Computed values

formula & symmetry & functional & remark & mixing enthalpy with respect to Fm$\bar{3}$m TaC and Fm$\bar{3}$m NbC [meV atom⁻¹] \\
\hline
Ta3NbC4 & Pm-3m & PW91 & doubtful: it includes the strain energy of another functional's geometry & -2.446 \\